| crystal | space group | case | theory | result |
|---|---|---|---|---|
| In2Ge2O7 | Fd-3m | - | HSE06 hybrid DFT | formation energy -1.66 eV per atom |
| SbCrF₆ | #148 | - | DFT (PBEsol) | mean electron effective mass 0.92 electron masses |
| MgV2Rh3 | P4/mmm | on the lattice of MgTi2Rh3 | HSE06 hybrid DFT | calculated band gap 0.00 eV |
| ScCo₃B | #221 | - | r2SCAN meta-GGA | density of states within about 0.2 eV of the Fermi level 0.431 states/eV per atom; spin polarisation near the Fermi level -49.84 %; largest spin moment on one atom 0.564 μB |